Calculated properties

alpha-cristobalite SiO₂ (101) surface, single silanol coverage 4.9 /nm², reaction O-VO(OiPr)2* + H2O + H2O → O-VO(OH)(OiPr)* + iPrOH + H2O (co-reactant's ligand exchange; following O-H* + VO(OiPr)3 → O-VO(OiPr)2* + iPrOH; the grafted V is bonded to one O of the surface), 1.63 nm² cell | HSE06-D3(BJ)//r²SCAN+rVV10 (remark: not checked against measurements) | coadsorption energy E_co-ads of both molecules before they react, negative if bound: -1.32 eV | E(separated products) − E(separated reactants): 0.41 eV | energy of reaction from isolated reactants to isolated products, at the best site identified: 0.28 eV | E(adsorbed products) − E(separated reactants), before desorption: -0.70 eV | desorption energy E_des of both volatile products: 1.11 eV
reactant complex of the gas-phase ligand exchange Mo(N(CH3)2)4 + Al(CH3)3 → Mo(N(CH3)2)3(CH3) + Al(N(CH3)2)(CH3)2, singlet | r²SCAN-D4//ωB97X-D3(BJ) (ωB97X-V for some structures) (remark: not checked against measurements; spin-contaminated) | ΔH_298 with respect to the isolated reactants: -95.6 kJ mol⁻¹
β-N₄Si₃ [P6₃/m], Si–Si defect pair (Si_N–Si_N), charge +1, spin 1/2, on the N site with 3 Si at a mean 1.73 Å and the N site with 3 Si at a mean 1.73 Å, about C3 symmetry, nucleus: N with 3 Si at 1.78 Å, 5.29 Å from the atom with the most spin | PBEsol on HSE06 geometries (remark: this charge is never the stable one) | a_iso(¹⁴N): 6.40 MHz | ¹⁴N dipolar HFCC A_dip (A∥ = A_iso + 2A_dip): 3.37 MHz | ¹⁴N nuclear quadrupole coupling constant: -1.26 MHz | local spin population from Voronoi analysis: 0.067 electrons
rutile O₂Ti, Tc substituting for Ti (Tc_Ti), net spin 1 μB at charge +2 and 2 μB at charge +1 | r2SCAN (remark: depends on the cell's size; this method missed its lab check) | charge-state transition level (+2/+1) referenced to the VBM: 0.92 eV | charge-state transition level (+2/+1) under the CBM: 1.29 eV
the reaction Al(CH3)I2* → AlI2* + CH3* on Al-terminated D023-ZrAl3(110) | harmonic transition-state theory on optB88-vdW//rev-vdW-DF2 (remark: the same calculation in rev-vdW-DF2 missed its lab check on barriers) | log10 of the forward rate constant in s⁻¹ at 200 °C: 11.8 | log10 of the forward rate constant in s⁻¹ at 300 °C: 12.0 | log10 of the forward rate constant in s⁻¹ at 400 °C: 12.1 | common logarithm of the rate constant of the back reaction in s⁻¹ per site, at 300 °C and unit coverages: 11.1 | base-10 logarithm of the reactive sticking coefficient at 300 °C: 0.0
fluorine loss from adsorbed SiCl₃F (SiCl₃F* → SiCl₃* + F*) on the Ni/Si-terminated NiSi(010) slab with bulk axes b < a < c | rev-vdW-DF2 (remark: this method missed its lab check; only an estimate, as no saddle converged) | reaction barrier measured from the adsorbed reactant: 0.36 eV | apparent activation barrier, referenced to the gas-phase reactant: -0.02 eV
normal As-As bond close to the interface between Al₂O₃ and the As-terminated In₀.₅Ga₀.₅As(001) surface, 1.2 Å into the In0.5Ga0.5As from interface 2, the lower As-terminated (001) face of In0.5Ga0.5As against Al2O3, at a site bonded to 1 Al + 1 As + 1 Ga + 1 In | HSE06 (remark: one site in one model) | shortest distance across the site, As-As (charge state +1): 4.87 Å
dissociation of IrCl(CO)₃* into IrCl(CO)₂* and CO* on the Al/Ir-terminated IrAl(110) surface precovered with 15.6 Ir atoms per nm², 1.02 nm² cell | harmonic transition-state theory on rev-vdW-DF2 (remark: this method missed its lab check on clean surfaces' barriers; the barrier may be far too high, as the path may not begin at the reactant's lowest pose; may be too fast, as any rise to the separated fragments isn't counted) | base-10 logarithm of the reactive sticking coefficient at 300 °C: 0.0
AlN(101̄0) with coadsorbed OH and H, one on each first-layer Al and N atom, respectively, In atom (in C2H6In; bonded to 2 C, and to 2 O of the surface) of the adsorbed product of the step O-H* + InMe3 → O-InMe2* + CH4, coverage 1.08 per nm² | HSE06 ΔSCF on r²SCAN+rVV10 geometries (remark: not checked against measurements; the surface is metastable, as it has a lower form; the product may have lower forms) | In 3d5/2 BE shift (ref. In with 3 C neighbors in InMe3 gas): -1.22 eV
Ir(100) with adsorbed CF₃ | RPBE//rev-vdW-DF2 (remark: the same calculation in rev-vdW-DF2 missed its lab check) | formation energy E_f with respect to gaseous HF, CH₄ and H₂: 2.83 eV
Ni(CO) on the Al-terminated (100) surface of NiAl | rev-vdW-DF2 (remark: this method missed its lab check) | ΔE_f [Ni(s), CH₄(g), H₂O(g), H₂(g) reference]: 0.49 eV
oxygen interstitial near the heterointerface of an amorphous Al₂O₃ film on amorphous SiO₂, 2.6 Å into the amorphous Al2O3 from interface 1, bonded to 1 Al + 1 Si at charge +1, bonded to 1 Al + 1 Si at charge -2 | r2SCAN (remark: one site in one model; one charge is only metastable; the glass itself may hold the carrier; includes a wider rearrangement of the stack; the defect moves or rebonds away from this site; not converged with the cell's size; its depth differs with its charge; the same calculation in HSE06 missed its lab check) | E_t − E_v (+1/-1), a-Al₂O₃: -0.02 eV | E_t − E_v (0/-1), a-Al₂O₃: -0.27 eV
amorphous Ga-Zn-O with Ga:Zn = 5:1, Ga atom (bonded to 4 O at 1.79 to 1.87 Å), defect-free, quenched sample 7 | r2SCAN (remark: such values missed their lab check; a learned potential made the glass) | NQCC C_Q for Ga-71: -16.7 MHz | EFG tensor asymmetry: 0.54
W [Im3̄m], random substitution of tungsten by chlorine, 12.0 per 100 lattice sites | PBEsol (remark: the lattice partly rebuilt itself on relaxing) | density: 17.6 g/cm3 | ΔV/V_0 vs. the defect-free crystal with equal site count (uncertainty ≥ 0.5 percentage points): 1.0 %
one S atom on free-standing graphene with a 21.8° tilt boundary of pentagons and heptagons | r²SCAN+rVV10 (remark: r2SCAN+rVV10 missed the one such barrier measured; bonds of the sheet break open) | ΔE from the free atom to the saddle point for through-sheet diffusion: 4.24 eV | transition-state energy for passing through, relative to an adatom on the pristine sheet: 4.81 eV
O vacancy with 2 La in place of Hf and Zr beside it near the interface of orthorhombic Hf0.5Zr0.5O2(100) on amorphous Al2O3, 0.0 Å into the amorphous Al2O3 from interface 1 | TASK (remark: one site in one model; the same calculation in HSE06 missed its lab check) | CTL (0/-1) relative to the o-Hf₀.₅Zr₀.₅O₂ VBM: 4.47 eV | CTL (-1/-2) relative to the o-Hf₀.₅Zr₀.₅O₂ VBM: 4.65 eV
Ce(C₆H₅O₇)(OH)(H₂O)₄⁻ (aq), distorted dodecahedral, doublet, ligand bound by 1 alcohol OH and 2 carboxyl O, protonated at coordinated alcohol O; ligand, in any protonation state: citrate | B3LYP-D4/C-PCM with no outer waters | oxygen–hydrogen bond length for the most positive hydrogen: 0.970 Å | vibrational ZPE: 586.0 kJ mol⁻¹ | coordination number of Ce: 8
c-In₂O₃, Ti–O defect pair (Ti_In–Oᵢ), charge -1, C1 symmetry, local vibrational mode: the highest of 4 | r2SCAN | tilt of the defect O atom's oscillation direction away from ⟨110⟩: 15 °
amorphous In-Ga-Zn oxide (In:Ga:Zn = 1:1:2), Ga atom (bonded to 4 O at 1.82 to 1.85 Å), defect-free, quenched sample 8 | HSE06 on r²SCAN geometries (remark: such values missed their lab check; a learned potential made the glass) | NQCC C_Q for Ga-71: -9.2 MHz
a-In–Ga–Zn–O with cation ratio In:Ga:Zn = 2:1:3, O atom (neighbours Ga at 1.84 Å (which has 4 O), Zn at 2.03 Å (4 O), In at 2.17 Å (6 O), In at 2.20 Å (6 O)), defect-free, quenched sample 3, 1 eV broadening, energy scale calibrated to ZnO's measured peak | r²SCAN with half a core hole (remark: not checked against measurements; a learned potential made the glass) | cross section at the 1st of 3 maxima in the O K-edge NEXAFS spectrum: 1.02 Mb | σ_peak (O K-edge, 2nd of 3 peaks): 1.09 Mb | O K-edge NEXAFS cross section at the 3rd of 3 maxima: 0.49 Mb
gallium arsenide GaAs, Cl substituting for As (Cl_As), net spin 1 μB at charge +1 and 0 μB at charge 0 | HISS (remark: one charge is never the lowest (negative U); one vibration describes it poorly; such barriers missed their lab check, and real ones can be far lower) | classical barrier for electron capture at charge state +1 (configuration-coordinate diagram): 0.16 eV
dissociation of an isolated TiCl₃(NSi₂H₆) molecule into TiCl₂(NSi₂H₆) and Cl⁻ upon capture of a free electron | CCSD(T)//ωB97X-D3(BJ) (remark: not checked against measurements; some of this molecule's thresholds have a large triples correction) | 0 K thermochemical threshold energy: 0.68 eV
h-BN, B–B defect pair (B_N–B_N), at the measured lattice, charge +1, spin 1/2, about Cs symmetry, nucleus: B with 2 N at 1.41 to 1.42 Å and 1 B at 1.62 Å, 1.62 Å from the atom with the most spin, mean of 2 alike | DD-PBE0 on HSE06 geometries | isotropic ¹¹B hyperfine coupling constant: -11.8 MHz | axial part b of the boron-11 hyperfine tensor (where A∥ = a + 2b): -0.96 MHz | e²qQ/h for ¹¹B: 4.29 MHz | local spin population from Voronoi analysis: -0.003 electrons
ZrSiO4 [I41/amd], F on O's site next to La on Zr's site, charge +1, spin 1/2, about C1 symmetry, nucleus: F with 1 Si at 1.65 Å, 1 La at 2.41 Å and 1 Zr at 2.48 Å, part of the defect, 5.44 Å from the atom with the most spin | r²SCAN on HSE06 geometries (remark: the defect's images may have set the spin's place) | local spin population from Voronoi analysis: 0.000 electrons
MgO [Fm-3m], F on O's site next to Sc on Mg's site, charge +1, spin 1/2, about C2v symmetry, nucleus: O with 5 Mg at 2.04 to 2.12 Å and 1 Sc at 2.16 Å, 2.16 Å from the atom with the most spin | PBEsol on HSE06 geometries | ¹⁷O A_iso: -13.6 MHz | ¹⁷O dipolar hyperfine coupling T (A∥ = a_iso + 2T): -3.20 MHz | oxygen-17 quadrupole coupling constant (QCC): -0.40 MHz | local spin population from Voronoi analysis: 0.029 electrons
product complex of the gas-phase protolysis Ru(MeCp)2 + CH3OH → Ru(CH3O)(MeCp) + MeCpH, singlet; MeCpH: 1-methylcyclopentadiene | ωB97X-D3(BJ) | Ru–C distance (bond broken in the reaction): 2.11 Å | MBO of the Ru–C bond that breaks in the reaction: 2.47 | H–O distance (bond broken in the reaction): 2.24 Å | MBO of the H–O bond that breaks in the reaction: 0.00 | Ru–O separation for the bond created by the reaction: 2.05 Å | ruthenium-oxygen bond order from Mayer analysis for the bond that the reaction forms: 0.62
zinc blende Zn0.67Mg0.33O with Si on 2.08% of the cation sites and compensating vacancies on 2.08% of the cation sites, stress-free, one quasi-random Zn30Mg16SiO48 cell | r²SCAN+rVV10 | average QTAIM atomic charge of Zn: 1.27 e | average QTAIM atomic charge of Mg: 1.73 e | average QTAIM atomic charge of Si: 3.29 e | average QTAIM atomic charge of O: -1.44 e
interstitial O near the interface of SiO2 on 4H-SiC(1-100), 0.1 Å into the amorphous SiO2 from interface 2, bonded to 3 Si at charge +2, bonded to 2 Si at charge -2 | HISS (remark: one site in one model; includes a wider rearrangement of the stack; the defect moves or rebonds away from this site; its depth differs with its charge; the same calculation in HSE06 missed its lab check) | (+2/+1) charge transition level above the VBM of 4H-SiC: 1.05 eV
baddeleyite-type HfO₂, F–Lu defect pair (F_O–Lu_Hf), in its lowest form at each charge | r2SCAN (remark: not checked against measurements) | Ω_rel for q = -1 with E_F at the valence-band maximum: 7.7 Å³ | relaxation volume in charge state -1 with the Fermi level at the conduction band minimum: 6.9 Å³
I-adsorbed Si(100) (θ = 8.5 I/nm², clean starting surface: p(2×2), buckled dimers), removal of one surface atom as SiI3(g), 1.18 nm² cell | RPBE//r²SCAN+rVV10 (remark: not checked against measurements; a rebuilt layer, which a real surface needn't reach; an upper bound) | ΔE_removal at the most favorable site found, with any ligands drawn from the surface: -0.31 eV
Ge [Fd-3m], cleavage on the (111) plane, cut between atomic planes 2.46 Å apart, reconstructed in a cell of 4.02 × 6.96 Å | PBEsol on rescaled r²SCAN geometries (remark: not checked against measurements) | ideal work of separation to form two relaxed surfaces in the most favorable configuration found with r2SCAN: 2.06 J/m^2
Al(CH₃)Cl₂* → AlCl₂* + CH₃* on Al-terminated Ni₂Al₃(101̄1) | rev-vdW-DF2 (remark: this method missed its lab check) | reaction barrier measured from the adsorbed reactant: 0.65 eV | apparent activation barrier, referenced to the gas-phase reactant: -1.71 eV